According to MS-PBEl, MgNi2In (P4/mmm, #123) has a volume of 14.5 Å³/atom. At the r²SCAN level, Nb2SiC (P6_3/mmc, #194) shows a phonon-limited resistivity at 300 K of 18.7 μΩ cm.